## BaCaAg2Bi2 (P-3m1)
r2SCAN+rVV10 results
mean Bader basin volume V$_{Bader}$ of Ba: 29.4 Å^3
mean Bader basin volume V$_{Bader}$ of Ca: 14.7 Å^3
mean Bader basin volume V$_{Bader}$ of Ag: 26.1 Å^3
mean Bader basin volume V$_{Bader}$ of Bi: 39.5 Å^3